- tetragonal Ge$_{3}$NbTa$_{4}$ (#140), (001)-oriented surface, 11.4 Å film: DFT-HSE06 DOS near E$_{F}$ (about ±0.2 eV) 0.344 states/eV per atom